DFT results

Within RPBE ΔSCF on r2SCAN+rVV10 geometries, a surface Ru atom (bonded to 9 Ru; 1.2 Å below the surface's top heavy atom; one of 4 alike) of O(2×2)/Ru(0001) surface with hcp-site O at 1/4 ML coverage is found to have an EB(Ru 3d5/2) (EF = 0, calibrated to one experimental line) of 279.50 eV and a ΔEB(Ru 3d5/2) relative to the substrate line of -0.49 eV.